First-principles data

Within r2SCAN + T-matrix and Boltzmann transport, As on Zn's site in ZnInGaO4 (R3m) (ordered model, charge +3, no free-carrier scattering, 1e20 defects/cm³) (remark: this method missed its lab check on dopants that give free carriers; the defect's scattering is probably a little low; the real, disordered material conducts heat much less well) is found to have a ⟨τ_ph-def⁻¹⟩ at 0.5 THz (IFC perturbation only) of 0.16 ns⁻¹, a ⟨τ_ph-def⁻¹⟩ at 1 THz (IFC perturbation only) of 3.2 ns⁻¹, a ⟨τ_ph-def⁻¹⟩ at 1.5 THz (IFC perturbation only) of 27 ns⁻¹, a ⟨τ_ph-def⁻¹⟩ at 2 THz (IFC perturbation only) of 140 ns⁻¹, a ⟨τ_ph-def⁻¹⟩ at 3 THz (IFC perturbation only) of 88 ns⁻¹ and a ⟨τ_ph-def⁻¹⟩ at 4 THz (IFC perturbation only) of 120 ns⁻¹.

Within DD-PBE0, N on O's site in amorphous In-Ga-Zn oxide (In:Ga:Zn = 2:1:1) (at an O site originally bonded to Ga at 1.84 Å, Zn at 1.86 Å, In at 2.14 Å, Fermi level at the conduction band minimum, against ½N2 and ½O2) (remark: a learned potential made the glass; not checked against measurements, and a related check on crystals missed; one site in one model) is found to have an E_f (q = -1) of 3.35 eV.

dissociation of adsorbed CH3Cl into CH3* and Cl* on Si-terminated TaSi2(10-12) was studied in optB88-vdW//rev-vdW-DF2 (remark: not checked against measurements), where its surface reaction energy ΔE, each adsorbate in its own cell equals -1.78 eV.

The band of the antisymmetric C-H stretch of CH3 bonded to N (the higher in wavenumber of 2 such; 3 modes per cell) at the reacting site after the step Ge-H* + Hf(NMe2)4 → Ge-Hf(NMe2)3* + HNMe2 on (2×1)-reconstructed Ge(100) surface with each dimer atom capped by a single H (simulation cell of 1.3 nm²) was studied in rev-vdW-DF2 (remark: the product may have lower forms), where its intensity-weighted harmonic frequency ΣI_iω_i/ΣI_i equals 3003 cm⁻¹.

Within ωB97M-V//ωB97X-D3(BJ), gaseous Al(vinyl)Cl2 (name: dichloro(vinyl)aluminium) is found to have a weight of Al-centered 3p orbitals in the relaxed anion's excess-electron orbital of 38 %, a weight of Al-centered 3s orbitals in the relaxed anion's excess-electron orbital of 28 %, a weight of Cl-centered 3p orbitals in the relaxed anion's excess-electron orbital of 13 %, a weight of C-centered 2p orbitals in the relaxed anion's excess-electron orbital of 8 %, a fraction of the excess-electron orbital not spanned by the occupied free-atom shells at the anion equilibrium geometry of 10 % and an excess-electron orbital RMS radius (optimised anion) of 2.1 Å.

Within rev-vdW-DF2, NO-covered Rh(111) (A = 1.01 nm²) (remark: lies above a mixture of thinner and denser layers in rev-vdW-DF2) is found to have an E_ads per adsorbate at 13.9 nm⁻² (average, negative = bound) of -2.07 eV.

Within rev-vdW-DF2, the reaction iPr-dad* → CH3CH(CH3)NCHCNCH(CH3)CH3* + H* on Si-terminated CoSi2(111) (iPr-dad: 1,4-diisopropyl-1,4-diazabutadiene) (remark: not checked against measurements) is found to have a surface reaction energy ΔE, each adsorbate in its own cell of -0.13 eV.

the gas-phase dissociative electron attachment e⁻ + SiH2(NMe2) → SiH(NMe2)⁻ + H was studied in r2SCAN-D4//ωB97X-D3(BJ) (remark: not checked against measurements), where its 0 K thermochemical limit for the reaction equals 2.08 eV.

An ordered monolayer of the sulfonic acid C12H26O3S (R-SO3H → RSO3* + ½ H2, R = dodecyl) on (100) face of bare copper was studied in BEEF-vdW on rev-vdW-DF2 geometries (remark: this kind of calculation missed its lab check), where its surface density that minimises the energy per adsorbed molecule (3.94, 4.51 and 5.26 compared) equals 4.51 molecules/nm².

Within DFT (PBEsol), randomly placed Ta atoms on Al sites in Al3Ta (I4/mmm) (D022 structure, 6.2 per 100 lattice sites, or 8% of the Al sites) is found to have a root-mean-square displacement of atoms from their ideal lattice positions of 0.05 Å and a largest principal strain against the perfect crystal at equal volume (in any cell, uncertain by up to 2 points) of 0.9 %.

Within r2SCAN-D4//ωB97X-D3(BJ), gaseous ScMe3 (name: trimethylscandium) (remark: not checked against measurements) is found to have an ionisation energy (vertical) of 8.32 eV, an adiabatic ionization energy (AIE) of 7.83 eV, a vertical EA of 0.56 eV, an adiabatic EA of 0.75 eV and an anion vertical electron detachment energy (VEDE) of 0.81 eV.

Within LAK on r2SCAN geometries, an In atom (bonded to 6 O; to 5 O without the defect; 2.72 Å from the defect) at an O vacancy (charge +2; the missing O was bonded to 2 In and 1 Zn; nearest metals In at 2.3 Å, Zn at 2.3 Å, In at 2.7 Å, Zn at 2.8 Å and Zn at 2.9 Å) in amorphous In-Zn oxide (In:Zn = 1:3) (remark: such values missed their lab check, which had only other elements; a learned potential made the glass; the sign means little, as η is near 1) is found to have a C_Q(¹¹⁵In) of 258 MHz.